Formula	Space group	Case	Theory	Result	experiment
cubic PtNiSi	F-43m	+3% biaxial strain parallel to (110)	GGA-PBEsol	density 11.19 g/cm³; mean distance to the nearest neighbour 2.348 Å; shortest distance from Si to its first shell of neighbours 2.339 Å; longest distance from Si to its first shell of neighbours 2.438 Å; strain normal to the (110) plane -4.058 %	-
orthorhombic LaRe2SiC	Cmcm	-	GGA-PBEsol	density 11.33 g/cm³; mean distance to the nearest neighbour 2.232 Å; lattice constant a 4.051 Å; lattice constant b 10.90 Å; lattice constant c 7.320 Å; mean distance from the La site to its 4 nearest neighbours 2.769 Å	-
cubic Rb2InScF6	Fm-3m	-	GGA-PBEsol	density 3.870 g/cm³; mean distance to the nearest neighbour 2.314 Å; lattice constant a 9.139 Å; mean distance from the Rb site to its 12 nearest neighbours 3.242 Å	-
tetragonal PtCoPd	I4mm	-	GGA-PBE	density 14.15 g/cm³; mean distance to the nearest neighbour 2.625 Å; lattice constant a 2.728 Å; lattice constant c 11.37 Å; mean distance from the Pt site to its 4 nearest neighbours 2.618 Å	-
orthorhombic TiSnS4	Imma	-	GGA-PBEsol	density 3.860 g/cm³; mean distance to the nearest neighbour 2.455 Å; lattice constant a 6.844 Å; lattice constant b 7.298 Å; lattice constant c 10.16 Å; mean distance from the S site to its 3 nearest neighbours 2.499 Å	-
monoclinic HfNiGe2Si2	C2	-	GGA-PBEsol	density 8.002 g/cm³; mean distance to the nearest neighbour 2.633 Å; lattice constant a 4.955 Å; lattice constant b 8.182 Å; lattice constant c 5.119 Å; β of the conventional cell 118.7 °	-
hexagonal Ta4Ti2C3N3	P-62m	-	GGA-PBEsol	density 11.64 g/cm³; mean distance to the nearest neighbour 2.199 Å; lattice constant a 5.129 Å; lattice constant c 5.620 Å; mean distance from the Ti site to its 6 nearest neighbours 2.218 Å	-
W	Im-3m	-0.5% biaxial strain in the (110) plane	GGA-PBEsol	density 19.54 g/cm³; mean distance to the nearest neighbour 2.719 Å; shortest distance from W to its first shell of neighbours 2.719 Å; longest distance from W to its first shell of neighbours 2.736 Å; strain normal to the (110) plane 0.453 %	unstrained W (cubic, Im-3m): density 19.3 g/cm³
orthorhombic Zr2CN	Fmmm	-	GGA-PBEsol	density 7.039 g/cm³; mean distance to the nearest neighbour 2.295 Å; lattice constant a 6.526 Å; lattice constant b 9.228 Å; lattice constant c 13.06 Å	-
hexagonal WP	P63mc	-	GGA-PBEsol	density 11.26 g/cm³; mean distance to the nearest neighbour 2.388 Å; lattice constant a 2.998 Å; lattice constant c 8.142 Å; mean distance from the P site to its 4 nearest neighbours 2.397 Å	WP (Pnma): density 12.4 g/cm³
monoclinic ordered ZrS0.25Se1.75	Pm	-	r2SCAN+D3(BJ)	density 5.215 g/cm³; mean distance to the nearest neighbour 2.656 Å; lattice constant a 6.529 Å; lattice constant b 3.771 Å; lattice constant c 12.28 Å; β of the conventional cell 90.03 °	-
orthorhombic RuNbO4	Cmmm	-	GGA-PBE	density 6.231 g/cm³; mean distance to the nearest neighbour 2.014 Å; lattice constant a 6.697 Å; lattice constant b 6.736 Å; lattice constant c 3.048 Å; mean distance from the Ru site to its 6 nearest neighbours 2.036 Å	-